Calculated properties

bcc Mo(211) under a thin melt-quenched MoO2 layer (layer of 41 atoms per nm², mean of 2 samples, 146 Å² surface cell) was studied in r2SCAN (remark: a learned potential made the layer), where its average Mo(ads)–Mo(substrate) bond distance equals 2.96 Å and its d_Mo-O (mean, added atom–substrate bonds) equals 2.11 Å.

bcc molybdenum with its (110) face coated by a thin layer of melt-quenched MoO3 (43 atoms/nm² layer, averaged over 2 samples, 112 Å² surface cell) was studied in r2SCAN (remark: a learned potential made the layer), where its average Mo(ads)–Mo(substrate) bond distance equals 3.08 Å and its d_Mo-O (mean, added atom–substrate bonds) equals 2.13 Å.